{"formula": "MgSe2Zn", "sg": "P1, triclinic", "xc": "HSE", "energy relative to the ordered Pmc21 structure [meV/atom]": 1.664}
{"formula": "CdMgTe2", "sg": "Cm, monoclinic", "case": "ordered, space group Cm, 54% unlike pairs", "xc": "HSE", "energy relative to the ordered Pmc21 structure [meV/atom]": 0.023}